Task: estimate the N12 result for Ca3N2 (calcium nitride) (space group R-3c, rhombohedral).
Answer: average volume per atom 17.7 A^3/atom